{"formula": "all-amorphous Al2O3-on-InGa3Zn2O8 stack", "case": "O atom (bonded to 1 Al at 1.78 Å, 1 Ga at 1.87 Å and 1 In at 2.35 Å; bonded to the added Al; 3.9 Å into the amorphous InGa3Zn2O8 from the interface) at Al on Ga's site (charge 0; 2.1 Å into the amorphous InGa3Zn2O8 from the interface) in a stack", "xc": "r2SCAN ΔSCF on HSE06 geometries", "remark": "atoms' shifts narrowly missed their lab check; one small model of the interface", "O 1s XPS peak shift toward higher binding energy from the average position inside the amorphous InGa3Zn2O8 before the defect is introduced [eV]": -0.17}
{"formula": "w-AlN", "case": "vacancy on the N sublattice paired with Be substituting for Al, charge 0, atom: Be with 3 N at 1.71 Å, part of the defect", "xc": "r²SCAN", "remark": "the vacancy's electrons may be shared out unevenly", "ground-state partial charge on beryllium from Bader analysis [e]": 1.68}
{"formula": "bare (111)-oriented gold surface", "case": "ordered monolayer of the phosphonic acid C7H9O3P (R-PO(OH)2 → RPO3H* + ½ H2, R = benzyl), 3.43 molecules/nm², 1 per cell", "xc": "rev-vdW-DF2", "remark": "this kind of calculation missed its lab check; without the herringbone reconstruction", "d_SAM (top uncoated-surface atom to top adsorbate atom, excl. H) [angstrom]": 7.0}
{"formula": "the gas-phase abstraction SiH(CH3)3 + Br → SiH(CH2)(CH3)2 + HBr", "xc": "ωB97M-V//ωB97X-D3(BJ)", "ΔH_r(T = 298 K) [kJ mol⁻¹]": 65.9, "Δ_rG(100 °C, 1 bar) [kJ mol⁻¹]": 50.4, "Δ_rG(200 °C, 1 bar) [kJ mol⁻¹]": 46.3, "Δ_rG(300 °C, 1 bar) [kJ mol⁻¹]": 42.1, "Δ_rG(400 °C, 1 bar) [kJ mol⁻¹]": 37.9}